NiNb2S6 [C2/m]
functional: DFT-HSE06
calculated band gap: 0.00 eV

monoclinic AlGaLa2O6 [P2_1/c]
functional: HISS
calculated band gap: 6.13 eV

trigonal Cu2Pt3 [P-3m1]
functional: DFT-HSE06
calculated band gap: 0.00 eV

orthorhombic Cu5Ni(010) surface [Amm2], 3.8-Å-thick slab
functional: r2SCAN+rVV10
calculated band gap: 0.00 eV

AlO3Si, film with its surfaces parallel to the (10-10) planes, ~8 Å thick, indexed on the ordered crystal's axes
functional: mBEEF
calculated band gap: 4.27 eV

orthorhombic GeNbRu3Si2Ta2 [Amm2]
functional: optB88-vdW
calculated band gap: 0.00 eV

Mg2HgZnSe2S2 [C2]
functional: DFT-HSE06
calculated band gap: 2.42 eV

rhombohedral GaSb(10-11) surface [R-3m], 11.1-Å-thick slab
functional: HSE12s
calculated band gap: 0.00 eV
measured: bulk GaSb (phase not stated): band gap 0.68 eV (300 K, thermal band gap)

YScIr [Pnma], (001) surface, 17.1 Å film
functional: r2SCAN+rVV10
calculated band gap: 0.00 eV

orthorhombic AgAlSe4Zn2 [Fmm2]
functional: DFT-HSE06
calculated band gap: 2.18 eV

tetragonal LiRbSe(100) surface [P4/nmm], 6.8-Å-thick slab
functional: vdW-DF-C09
calculated band gap: 1.90 eV

Ta2VW3 [P4/mmm], (110) surface, 6.7 Å film
functional: DFT-r2SCAN
calculated band gap: 0.00 eV

CoFeNi, film with its surfaces parallel to the (001) planes, thickness ≈ 11 Å, indices referred to the ordered cell, Mn substituted for the outermost Fe
functional: DFT-PBEsol
calculated band gap: 0.00 eV

rhombohedral CGeV2(11-20) surface [R3m], 7.4-Å-thick slab
functional: DFT-r2SCAN
calculated band gap: 0.00 eV
measured: bulk CGeV2 (MAX phase, P63/mmc): band gap 0 eV (a metal, no gap)

Heusler AlCo2Ti(110) surface [Fm-3m], 6.1-Å-thick slab
functional: WC
calculated band gap: 0.00 eV

rhombohedral Ca4In3 [R-3]
functional: DFT-HSE06
calculated band gap: 0.00 eV